crystal & symmetry & case & theory & remark & result \\
\hline
RbSrSb(100) slab & P4/nmm, No. 129 & thickness t = 11.2 Å & HSEsol & - & CBM depth below vacuum 1.99 eV \\
ZrAu2 & I4/mmm & - & GGA-PBEsol & - & electronic density of states near the Fermi level (within about 0.4 eV) 0.498 states/eV per atom \\
GaAl$_{3}$As$_{2}$Sb$_{2}$ & P$\bar{4}$m2, No. 115 & $\mathrm{V_{Ga}}^{×}$, 32 atoms per supercell & r2SCAN meta-GGA & - & avg. 1NN radial relaxation around the defect (+ outward, − inward) -0.304 Å; greatest distance moved by any host atom 0.309 Å \\
Mg$_{4}$La$_{2}$PtAg & Amm2, No. 38 & - & GGA-PBEsol & without LO-TO splitting & maximum zone-center phonon frequency (no LO-TO splitting) 252 cm^-1 \\
NbWSSe$_{3}$ & Pmn2$_{1}$, No. 31 & free-standing 2D crystal, number of layers: 4 & HSE06+D3(BJ) & - & electronic density of states near the Fermi level (within about 0.2 eV) 0.315 states/eV per atom \\
In$_{7}$AlAs$_{3}$Sb$_{5}$ & P3m1, No. 156 & $\mathrm{Sn_{Al}}$, 1 of 4 replaced & r2SCAN+D3(BJ) & doubtful: the moment doesn't fit the electron count, so bands are partly filled on this k-mesh & calculated energy gap between occupied and unoccupied states 0.000 eV \\
MgSnSi$_{2}$O$_{6}$ & R3, No. 146 & free-standing 2D crystal, number of layers: 2 & r2SCAN-L & - & calculated bandgap 2.87 eV \\
BeCd$_{2}$SeTe$_{2}$(100) slab & I$\bar{4}$m2, No. 119 & thickness t = 4.2 Å & r2SCAN meta-GGA & - & E$_{vac}$ − E$_{VBM}$ 5.40 eV \\
TaMo$_{2}$ & I4/mmm, No. 139 & $\mathrm{Fe_{Mo}}$, 1 of 18 replaced & HSE12s & - & electronic density of states near the Fermi level (within about 0.4 eV) 0.415 states/eV per atom; DOS spin polarization near E$_{F}$ 9.10 %; total spin magnetic moment of the cell 1.645 Bohr magnetons; maximum site-projected spin moment 3.469 Bohr magnetons \\
Ag$_{3}$Ga$_{2}$AlSeS$_{5}$ & P1, No. 1 & - & r2SCAN meta-GGA & - & mean interatomic distance between sulfur and its 4 nearest neighbouring atoms 2.418 Å \\
InCr$_{4}$NiSe$_{8}$ & I$\bar{4}$m2, No. 119 & - & HSE06 hybrid DFT & doubtful & maximum site-projected spin moment 3.132 Bohr magnetons \\
SnSiGe$_{2}$Se$_{8}$ & C2, No. 5 & - & GLLB-SC & - & calculated bandgap 2.97 eV \\
Cs$_{2}$Ni$_{3}$S$_{4}$ & P6$_{3}$/mmc, No. 194 & $\mathrm{Se_{S}}$ (site 1 of 2), 1 of 16 replaced & PBEsol+DMFT & - & max. long-lived d moment (PM state) 0.018 Bohr magnetons; maximum instantaneous local moment of a d shell 0.959 Bohr magnetons \\
Hf3RhPd2Al3 & P-62m & (10-10) surface, 12.4 Å film & r2SCAN+D3(BJ)-ATM & - & E$_{surf}$ 2.32 J m⁻² \\
Hf$_{2}$Zr$_{2}$S$_{7}$Se & P3m1, No. 156 & - & r2SCAN+D3(BJ) & - & cell parameter a 3.665 Å; unit-cell parameter c 23.61 Å \\
Fe$_{2}$P$_{2}$O$_{7}$ & - & (010)-oriented slab, t ≈ 12 Å, outermost Fe atoms replaced with Cr & HISS & - & E$_{vac}$ − E$_{VBM}$ 6.31 eV \\